Formula	Symmetry	Functional	Result
Ta<sub>5</sub>W<sub>4</sub>Ru	P4/mmm	r²SCAN	elastic constant (C11) 407 GPa; elastic constant (C12) 209 GPa; elastic constant (C13) 177 GPa; elastic constant (C33) 430 GPa; elastic constant (C44) 81.6 GPa; elastic constant (C66) 83.4 GPa
Na4Si23	Pm-3n	r²SCAN	elastic constant (C11) 143 GPa; elastic constant (C12) 54.2 GPa; elastic constant (C44) 55.5 GPa
Ga2 S1 Se1 Te1	#9	r²SCAN+rVV10	elastic constant (C11) 62.9 GPa; elastic constant (C12) 18.0 GPa; elastic constant (C13) 12.0 GPa; elastic constant (C22) 52.8 GPa; elastic constant (C23) 18.5 GPa; elastic constant (C33) 87.5 GPa
LuGaO<sub>3</sub>	P6<sub>3</sub>cm	r²SCAN	elastic constant (C11) 259 GPa; elastic constant (C12) 121 GPa; elastic constant (C13) 146 GPa; elastic constant (C33) 341 GPa; elastic constant (C44) 115 GPa